Simulation summary

Crystal	Symmetry	System	lab value	Theory	Result
LN-type zinc metastannate	-	-	band gap = 3.4 eV	DD-r²SCANH	calculated energy band gap 4.13 eV
Y3AlO	Pm-3m	-	-	MACE-MPA-0 (machine-learned potential)	K0 74 GPa
rhombohedral lithium thioindate (LiInS2)	R-3m, rhombohedral	-	-	PBEsol	K0 54 GPa
cubic Ti2PdAu	Fm-3m, cubic	on the lattice of Sc2PdAu	-	HSE06	DOS near EF (about ±0.2 eV) 0.447 states/eV per atom; spin polarization around the Fermi energy -16.07 %; largest on-site spin moment 1.258 μB
tetragonal LaRh2Si2N	I4/mmm, tetragonal	+4.5% biaxial strain in the (100) plane, other dimensions held	-	r²SCAN	frequency of the lowest Γ-point optical mode (negative values denote imaginary frequencies) 75.77 cm-1
orthorhombic HfTi2Ru3Al6	Imm2, orthorhombic	-	-	PBEsol	calculated energy band gap 0.34 eV
orthorhombic ZrCu2In	Pmmm, orthorhombic	-	-	r²SCAN+SOC	DOS near EF (about ±0.2 eV) 0.531 states/eV per atom; average vF 5.970 10⁵ m/s
monoclinic Sn2Ge2STe2Se	Pm, monoclinic	-	-	rVV10	frequency of the lowest Γ-point optical mode (negative values denote imaginary frequencies) 21.33 cm-1